Sr8MgPt2 (space group C2/m) was studied in r2SCAN, where its states at the Fermi level equals 0.87 per eV per atom.

AgRu(PO₄)₂ (space group C2/m, no. 12) was studied in r2SCAN, where its states at the Fermi level equals 0.10 per eV per atom.

LaNiScS3 (space group P21/m) was studied in r2SCAN, where its states at the Fermi level equals 0.18 per eV per atom.

Within r2SCAN, MgSc₃Zr₂N₆ (space group C2/m, no. 12) is found to have a states at the Fermi level of 0.13 per eV per atom.

Within r2SCAN, ScNiRhCu (space group Pmmm, no. 47) is found to have a states at the Fermi level of 0.58 per eV per atom.

ZrFe4Ir (space group F-43m) was studied in r2SCAN, where its states at the Fermi level equals 0.77 per eV per atom.

Within r2SCAN, CaRh₂ (space group Fd-3m, no. 227) is found to have a states at the Fermi level of 1.13 per eV per atom.

Within r2SCAN, Ba₂Rh₂Si (space group C2/c, no. 15) is found to have a states at the Fermi level of 0.62 per eV per atom.